Simulation summary

formula; space group; system; theory; surface energy [J/m²]
Sr₃CaTa₂O₉; P2₁/c; (0 1 0) surface; DFT-r2SCAN; 1.26